Simulation summary

Ir substituting for one Al atom at a depth of 2.9 Å in Al-terminated NiAl(100); rev-vdW-DF2; height of Ir relative to the top atomic plane of the clean surface: -2.73 angstrom; displacement Δr of Ir from its nominal lattice site: 0.13 angstrom; distance from the iridium atom to its nearest aluminum neighbor: 2.53 angstrom; distance from the iridium atom to its nearest nickel neighbor: 2.65 angstrom; Bader effective charge of Ir: -1.57 e; maximum host-atom displacement: 0.33 angstrom